Calculated properties

According to PBEsol, HfTaWMo [Pm] has a density of states within about 0.2 eV of the Fermi level of 0.967 states/eV per atom, a mean Fermi velocity of 4.417 10⁵ m/s, a shear modulus (Hill average) of 66.34 GPa, a Young's modulus (Hill average) of 180.1 GPa, a Drude plasma energy (mean over directions) of 6.382 eV and a resistivity times mean free path, ρλ (mean over directions) of 6.975 10⁻¹⁶ Ω m².
At the SevenNet-l3i5+D3(BJ) (machine-learned potential) level, Al4NP3 [P-4m2] shows an elastic constant C44 of 63.44 GPa, a Poisson's ratio (Hill average) of 0.304, a Vickers hardness (empirical estimate) of 6.656 GPa, a longitudinal speed of sound in a polycrystal of 7.693 km/s, a transverse speed of sound in a polycrystal of 4.079 km/s and an elastic Debye temperature of 529.6 K.
According to PBEsol, Cs2LiInF6 [P-3m1] (+2.25% shear strain between [11-20] and [0001]) (remark: without LO-TO splitting) has a highest zone-center phonon frequency of 504 cm⁻¹.
According to r2SCAN, SrZn4S5 [C2/m] (remark: doubtful) has a hole mass (harmonic mean over directions) of 0.655 m_e.